First-principles data

* Ti3Cr2N5 in C2/m, (100) surface, 12.6 Å film: PBEsol mean nearest-neighbor separation 1.982 Å, extent of the slab's atomic coordinates along the surface normal 11.44 Å, minimum nearest-neighbour distance 1.863 Å
* L12 Cu3Pd in Pm-3m, No. 221, (111) facet, d_slab = 6.4 Å: PBE mean nearest-neighbor separation 2.592 Å, extent of the slab's atomic coordinates along the surface normal 4.292 Å, minimum nearest-neighbour distance 2.575 Å
* Cu3Sn in P63/mmc, (0001) surface, 8.5 Å film: PBEsol mean nearest-neighbor separation 2.597 Å, extent of the slab's atomic coordinates along the surface normal 6.716 Å, minimum nearest-neighbour distance 2.549 Å
* FePS3 in C2/m, sheet, 1 layer: rev-vdW-DF2 mean nearest-neighbor separation 2.134 Å, thickness between the outermost atoms 3.134 Å, length of lattice vector a 5.863 Å